{"compound": "triclinic In2Ga3AlAs6 (indium gallium aluminum arsenide)", "space_group": "P1", "system": "(112) slab", "method": "r2SCAN+rVV10", "specific surface energy [J/m2]": 0.8}
{"compound": "NiCu8Ge3", "space_group": "P63", "system": "(10-12) surface, no spin", "method": "r²SCAN", "specific surface energy [J/m2]": 1.3}
{"compound": "cubic ordered GaSb0.125As0.875(311)", "space_group": "F-43m", "method": "r²SCAN", "specific surface energy [J/m2]": 0.8}
{"compound": "orthorhombic LaGaO3(012)", "space_group": "Pnma", "method": "r²SCAN", "specific surface energy [J/m2]": 1.3}
{"compound": "rhombohedral Hf6Rh7As3Te4(01-12)", "space_group": "R3", "method": "r²SCAN", "remark": "may be polar", "specific surface energy [J/m2]": 1.5}
{"compound": "Y6MoSb2", "space_group": "P-62m", "system": "(10-10) surface", "method": "r²SCAN", "specific surface energy [J/m2]": 0.9}
{"compound": "hexagonal Co3Ni2BeGe3 (cobalt nickel beryllium germanide)", "space_group": "P6_3/mcm", "system": "(0001) slab", "method": "r²SCAN", "specific surface energy [J/m2]": 1.4}
{"compound": "rhombohedral Sc2MgN (scandium magnesium nitride)", "space_group": "R-3m", "system": "(0001) slab", "method": "r²SCAN", "specific surface energy [J/m2]": 1.0}
{"compound": "In7Ga16SbN24", "space_group": "Pm", "system": "(10-1) surface", "method": "r²SCAN", "specific surface energy [J/m2]": 1.4}
{"compound": "orthorhombic Tl2WO6 (thallium tungsten oxide)", "space_group": "Aea2", "system": "(100) slab", "method": "r²SCAN", "specific surface energy [J/m2]": 0.6}
{"compound": "triclinic KHg4Ga5Se6S6(01-1)", "space_group": "P1", "method": "r²SCAN", "specific surface energy [J/m2]": 0.4}
{"compound": "monoclinic ordered KHg0.5Cd0.5F3(11-2)", "space_group": "P2_1/c", "method": "r2SCAN+rVV10", "specific surface energy [J/m2]": 0.5}
{"compound": "cubic Li-Cu-Al compound Li2CuAl(100)", "space_group": "F-43m", "method": "r²SCAN", "specific surface energy [J/m2]": 1.1}
{"compound": "orthorhombic Hf4GaC2 (hafnium gallium carbide)", "space_group": "Cmcm", "system": "(130) slab", "method": "r²SCAN", "specific surface energy [J/m2]": 1.9}
{"compound": "triclinic Zn8Ga4TaSb3N16(2-11)", "space_group": "P1", "method": "r²SCAN", "remark": "may be polar", "specific surface energy [J/m2]": 1.4}
{"compound": "monoclinic Cu2HgGeTe2Se2(100)", "space_group": "C2", "method": "r2SCAN+rVV10", "specific surface energy [J/m2]": 0.4}